DFT (r2SCAN) predicts that a Ge vacancy with added 3 H near the interface of pseudomorphic Si0.5Ge0.5 on Si(001) (3.5 angstroms inside the Si0.5Ge0.5 from interface 1) (remark: one site in one model; the same calculation in HSE06 missed its lab check) has a 0/-1 CTL relative to the Si0.5Ge0.5 VBM of 0.11 eV.

hybrid DFT (HSE06) predicts that a near-interface Ge vacancy in SiO2/Si0.5Ge0.5(001) (Si0.5Ge0.5 pseudomorphic to Si) (4.9 Å from interface 2 on the Si0.5Ge0.5 side, at a site with 2 Ge and 2 Si nearest neighbours) (remark: one site in one model; one charge is only metastable; a nearby site is lower; a lower state of another sort isn't counted; the defect moves or rebonds away from this site; this method missed its lab check) has a -2/-3 CTL relative to the Si0.5Ge0.5 VBM of 1.28 eV, an energy from the -2/-3 defect transition level up to the Si0.5Ge0.5 CBM of -0.54 eV, an E(-2/-3) − E_V, with E_V of amorphous SiO2 of 5.97 eV and an E_c − E(-2/-3), amorphous SiO2 of 1.50 eV.